Calculated properties

According to DFT-r2SCAN, Ba₂Ir₂GaSn₃ (space group Cm) has a main component Vzz of the EFG tensor at Ga of 11.1 ×10²¹ V/m², a ηQ(Ga) of 0.03, an unsigned quadrupole coupling constant (QCC) of Ga of 46.1 MHz and a highest NQR transition frequency for Ga of 23.0 MHz.
At the DFT-r2SCAN level, BaIrGa4 (space group Pmma) shows a main component Vzz of the EFG tensor at Ba of -7.10 ×10²¹ V/m², a ηQ(Ba) of 0.63, an unsigned quadrupole coupling constant (QCC) of Ba of 40.5 MHz and a highest NQR transition frequency for Ba of 21.6 MHz.
At the r2SCAN+rVV10 level, Rb3K2AuSb2 (space group R-3m) shows a main component Vzz of the EFG tensor at K of 1.41 ×10²¹ V/m², a ηQ(K) of 0.00, an unsigned quadrupole coupling constant (QCC) of K of 2.06 MHz, a highest NQR transition frequency for K of 1.03 MHz, a main component Vzz of the EFG tensor at Sb of 13.0 ×10²¹ V/m² and a ηQ(Sb) of 0.00.
At the DFT-r2SCAN level, ZrCo₆Al₅ (space group Cmmm) shows a main component Vzz of the EFG tensor at Zr of 0.44 ×10²¹ V/m², a ηQ(Zr) of 0.30, an unsigned quadrupole coupling constant (QCC) of Zr of 1.89 MHz and a highest NQR transition frequency for Zr of 0.557 MHz.
At the DFT-r2SCAN level, Zr₆SnBi (space group Amm2) shows a main component Vzz of the EFG tensor at Sn of 2.26 ×10²¹ V/m², a ηQ(Sn) of 0.17, a main component Vzz of the EFG tensor at Bi of 8.05 ×10²¹ V/m², a ηQ(Bi) of 0.20, an unsigned quadrupole coupling constant (QCC) of Bi of 82.2 MHz and a highest NQR transition frequency for Bi of 13.7 MHz.
At the r2SCAN+rVV10 level, NaTlAc₂Te₄ (space group P2/m) shows a main component Vzz of the EFG tensor at Na of 0.032 ×10²¹ V/m², a ηQ(Na) of 0.77, an unsigned quadrupole coupling constant (QCC) of Na of 0.082 MHz, a highest NQR transition frequency for Na of 0.045 MHz, a main component Vzz of the EFG tensor at Tl of -0.47 ×10²¹ V/m² and a ηQ(Tl) of 0.17.
According to r2SCAN+rVV10, Ba₂SrPbS₄ (space group Imma) has a main component Vzz of the EFG tensor at Sr of -1.11 ×10²¹ V/m², a ηQ(Sr) of 0.11, an unsigned quadrupole coupling constant (QCC) of Sr of 8.22 MHz, a highest NQR transition frequency for Sr of 1.37 MHz, a main component Vzz of the EFG tensor at Pb of 0.83 ×10²¹ V/m² and a ηQ(Pb) of 0.94.
At the DFT-r2SCAN level, Sr2Au15Sb2 (space group R-3m) shows a main component Vzz of the EFG tensor at Sr of 4.28 ×10²¹ V/m², a ηQ(Sr) of 0.00, an unsigned quadrupole coupling constant (QCC) of Sr of 31.6 MHz, a highest NQR transition frequency for Sr of 5.26 MHz, a main component Vzz of the EFG tensor at Sb of -5.01 ×10²¹ V/m² and a ηQ(Sb) of 0.00.
According to DFT-r2SCAN, BaY4Si5O17 (space group P21/m) has a main component Vzz of the EFG tensor at Ba of 9.37 ×10²¹ V/m², a ηQ(Ba) of 0.37, an unsigned quadrupole coupling constant (QCC) of Ba of 53.5 MHz and a highest NQR transition frequency for Ba of 27.4 MHz.
According to r2SCAN+rVV10, C₅H₉EuN₂O₈ (space group C222₁) has a main component Vzz of the EFG tensor at N of -5.20 ×10²¹ V/m², a ηQ(N) of 0.45, an unsigned quadrupole coupling constant (QCC) of N of 2.57 MHz and a highest NQR transition frequency for N of 2.22 MHz.
At the DFT-r2SCAN level, Pd₂CuGa (space group P4/mmm) shows a main component Vzz of the EFG tensor at Pd of -7.32 ×10²¹ V/m², a ηQ(Pd) of 0.46, an unsigned quadrupole coupling constant (QCC) of Pd of 117 MHz, a highest NQR transition frequency for Pd of 33.8 MHz, a main component Vzz of the EFG tensor at Cu of -3.26 ×10²¹ V/m² and a ηQ(Cu) of 0.00.
At the DFT-r2SCAN level, Ca2FePt4Ge3 (space group P-4m2) shows a main component Vzz of the EFG tensor at Ca of 1.12 ×10²¹ V/m², a ηQ(Ca) of 0.61, an unsigned quadrupole coupling constant (QCC) of Ca of 1.10 MHz, a highest NQR transition frequency for Ca of 0.226 MHz, a main component Vzz of the EFG tensor at Fe of -2.97 ×10²¹ V/m² and a ηQ(Fe) of 0.00.
According to DFT-r2SCAN, CaRu₂GeAs (space group I4mm) has a main component Vzz of the EFG tensor at As of 8.05 ×10²¹ V/m², a ηQ(As) of 0.00, an unsigned quadrupole coupling constant (QCC) of As of 60.5 MHz and a highest NQR transition frequency for As of 30.3 MHz.
According to DFT-r2SCAN, ScZnAl (space group P6₃/mmc) has a main component Vzz of the EFG tensor at Sc of -3.11 ×10²¹ V/m², a ηQ(Sc) of 0.00, an unsigned quadrupole coupling constant (QCC) of Sc of 16.5 MHz, a highest NQR transition frequency for Sc of 3.54 MHz, a main component Vzz of the EFG tensor at Zn of 4.37 ×10²¹ V/m² and a ηQ(Zn) of 0.00.
At the r2SCAN+rVV10 level, RbNdS₂ (space group R3̄m) shows a main component Vzz of the EFG tensor at Rb of -5.34 ×10²¹ V/m², a ηQ(Rb) of 0.00, an unsigned quadrupole coupling constant (QCC) of Rb of 17.2 MHz, a highest NQR transition frequency for Rb of 8.62 MHz, a main component Vzz of the EFG tensor at S of 0.064 ×10²¹ V/m² and a ηQ(S) of 0.00.
According to DFT-r2SCAN, Y2TiGe2 (space group P4/mbm) has a main component Vzz of the EFG tensor at Y of 0.66 ×10²¹ V/m², a ηQ(Y) of 0.73, a main component Vzz of the EFG tensor at Ti of 1.65 ×10²¹ V/m², a ηQ(Ti) of 0.00, an unsigned quadrupole coupling constant (QCC) of Ti of 9.86 MHz and a highest NQR transition frequency for Ti of 2.11 MHz.